Crystal & Case & Theory & Remark & E_TS relative to the gas-phase reactant [eV] \\
\hline
reaction Ru(C6H6)(chd)* → Ru(chd)* + C6H6* on Ru(10-15) precovered with 5.9 CO per nm² & 1.69 nm² cell, chd: 1,3-cyclohexadiene & optB88-vdW//rev-vdW-DF2 & the same calculation in rev-vdW-DF2 missed its lab check on clean surfaces' barriers; the barrier may be too high, as the path starts above the reactants' lowest state; any barrier to entering the layer is left out & -3.28 \\